First-principles data

clean monoclinic HfO2(-111), ordered monolayer of the sulfonic acid C4H10O3S (R-SO3H → RSO3* + H*, R = butyl, H* on a surface anion), 2.29 molecules per nm², 1 per cell
functional: rev-vdW-DF2
remark: this kind of calculation missed its lab check
monolayer thickness (from the uncoated surface's top atom to the molecules', not counting H): 3.4 Å

bare α-Al2O3(1-102), ordered monolayer of the sulfonic acid C18H38O3S (R-SO3H → RSO3* + H*, R = octadecyl, H* on a surface anion), 2.74 molecules per nm², 2 per cell
functional: rev-vdW-DF2
remark: this kind of calculation missed its lab check
monolayer thickness (from the uncoated surface's top atom to the molecules', not counting H): 13.7 Å

theta-TaN(0001) terminated by Ta, ordered monolayer of the amine C4H11N (R-NH2 → RNH2*, R = butyl), 5.38 molecules per nm², 2 per cell
functional: rev-vdW-DF2
remark: this kind of calculation missed its lab check
monolayer thickness (from the uncoated surface's top atom to the molecules', not counting H): 6.9 Å

uncovered (110) surface of SnO2 with the rutile structure, ordered monolayer of the carboxylic acid C7H5F9O2 (R-COOH → RCOO* + H*, R = 1H,1H,2H,2H-perfluorohexyl, H* on a surface anion), 3.11 molecules per nm², 2 per cell
functional: rev-vdW-DF2
remark: this kind of calculation missed its lab check; sensitive to the slab's thickness
monolayer thickness (from the uncoated surface's top atom to the molecules', not counting H): 8.0 Å

bare tetragonal SrTiO3(001), TiO2-ended, ordered monolayer of the amine C6H7N (R-NH2 → RNH2*, R = phenyl), 2.2 molecules per nm², 2 per cell
functional: rev-vdW-DF2
remark: this kind of calculation missed its lab check
monolayer thickness (from the uncoated surface's top atom to the molecules', not counting H): 3.8 Å

clean palladium (111) surface, ordered monolayer of the amine C8H19N (R-NH2 → RNH2*, R = octyl), 3.81 molecules per nm², 1 per cell
functional: rev-vdW-DF2
remark: this kind of calculation missed its lab check; r2SCAN+rVV10's magnetism here may be an artefact
monolayer thickness (from the uncoated surface's top atom to the molecules', not counting H): 8.7 Å

bare (101)-oriented anatase TiO2 substrate, ordered monolayer of the carboxylic acid C8H8O2 (R-COOH → RCOO* + H*, R = benzyl, H* on a surface anion), 3.45 molecules per nm², 2 per cell
functional: rev-vdW-DF2
remark: this kind of calculation missed its lab check
monolayer thickness (from the uncoated surface's top atom to the molecules', not counting H): 5.8 Å

clean iridium (111) surface, ordered monolayer of the phosphonic acid C2H7O3P (R-PO(OH)2 → RPO3H* + ½ H2, R = ethyl), 5.24 molecules per nm², 1 per cell
functional: rev-vdW-DF2
remark: this kind of calculation missed its lab check
monolayer thickness (from the uncoated surface's top atom to the molecules', not counting H): 5.4 Å